Calculated properties

Formula & Space group & Case & Functional & Remark & Result \\
\hline
amorphous Ga-Zn-O with Ga:Zn = 5:1 & - & O atom (bonded to 1 Ga and 2 Zn; 3.92 Å from the defect) at an O vacancy (charge +2; the missing O was bonded to 2 Ga and 1 Zn; nearest metals Ga at 2.0 Å, Ga at 2.1 Å, Zn at 2.5 Å, Ga at 3.6 Å and Zn at 3.7 Å) & DFT-r2SCAN & such values missed their lab check; a learned potential made the glass & ¹⁷O QCC (C_Q) 4.63 MHz; η (EFG) 0.74 \\
hydroxylated monoclinic HfO$_2$($\bar{1}$11) with terminal and bridging OH densities of 2.3 and 2.3 nm⁻² respectively & - & band of the symmetric Ru-C stretch of CH bonded to two C and Ru (mixed with the bend of OH bonded to Hf and Ru; one mode per cell) at the reacting site after the step O-H* + Ru(EtCp)(dmpd) → O-Ru(EtCp)* + Hdmpd (dmpd = 2,4-dimethylpentadienyl), cell area 1.3 nm² & rev-vdW-DF2 & such values missed their lab check in r2SCAN+rVV10; the product may have lower forms & harm. freq. 368 1/cm \\
BN & F-43m & interstitial Ag, in the growth that favours it most, with chemical potentials relative to the elements of 0 eV for Ag & r2SCAN with HSE06 band edges & a lower state may be missing; not converged with the cell's size; the defect may not keep this charge in a larger cell; an unsure finite-size correction; not checked against measurements & defect formation energy at the valence band maximum (q = +4) 16.40 eV \\
amorphous In-Ga-Zn oxide (In:Ga:Zn = 10:1:1) & - & O atom (bonded to 3 In; 2.85 Å from the defect) at an O vacancy (charge +2; the missing O was bonded to 3 In and 1 Ga; nearest metals Ga at 2.0 Å, In at 2.3 Å, In at 2.4 Å, In at 2.9 Å and In at 3.5 Å) & DFT-r2SCAN & such values missed their lab check; a learned potential made the glass; includes a lasting rearrangement of the glass & ¹⁷O QCC (C_Q) 5.55 MHz; η (EFG) 0.46 \\